compound, space group, case, observed, theory, result
2H-NbS2, -, "nanosheet, 5-layer", -, PBE+D3(BJ), mean nearest-neighbour (NN) spacing 2.466 Å; thickness between the outermost atoms 27.09 Å; average layer-to-layer distance 5.989 Å
FeB-type HfSi, Pnma, "(001) surface, 5.2 Å film", -, PBE+SOC, calculated VBM–CBM gap 0.00 eV
NbTa2TiC4, R3m, "neutral Ta vacancy (V_Ta) (site 2 of 2), 32-atom simulation cell", -, PBE, density of states within about 0.4 eV of the Fermi energy 0.271 states/eV per atom
zincblende HgSe, F-43m, "(1 1 0) face, film 8.9 angstroms in thickness", HgSe (F-43m): ionisation energy 5.8 eV (photoelectric threshold), RPBE, valence band maximum below the vacuum level 5.25 eV